r2SCAN meta-GGA run on Si diffusion along the Σ13 (31-40)[0001] symmetric tilt grain boundary in hcp Ru (remark: this method missed its lab check) finished: activation energy for diffusion along [0001] (including any defect formation energy) = 2.70 eV, activation energy for diffusion along [5-720] (including any defect formation energy) = 3.45 eV, change in diffusion activation energy from bulk to boundary (direction of lowest activation energy) = -1.62 eV, Q_gb,min − Q_bulk + E_seg = -3.07 eV
RPBE+D4 run on diffusion of magnesium in bulk copper (remark: the same calculation in r2SCAN missed its lab check) finished: Q (formation + migration) = 2.35 eV